First-principles data

Crystal, Symmetry, System, Theory, Result
Al2InGa2N5, "R3m, #160", +1% biaxial strain parallel to (0001), DFT (LDA), lattice constant a 3.004 Å; lattice constant c 36.57 Å; density 6.593 g/cm³; mean distance to the nearest neighbour 2.093 Å; shortest distance from In to its first shell of neighbours 2.250 Å; longest distance from In to its first shell of neighbours 2.258 Å
Al3Cu3Ni2, "P4mm, #99", at p = 10 GPa, PET-OMat-S (machine-learned potential), volume 11.8 Å³ per atom